Simulation summary

[DFT-PBEsol] CuAuO2 in I4122, Sn substituting for Au, 1 in 8: density of states within about 0.4 eV of the Fermi level = 0.466 states/eV per atom
[GFN1-xTB (tight binding)] Ge3C5 in Cm, No. 8: electron effective mass = 0.48 electron masses
[DFT-PBEsol] Zn5S4Te in I-4: volume = 20.7 Å³ per atom
[DFT-r2SCAN] Ga4Al3N3P4 in Cm, neutral N vacancy (next to 1 Al and 3 Ga), 42-atom cell (remark: doubtful): net spin moment of the cell = 0.366 μB, largest spin moment on one atom = 0.030 μB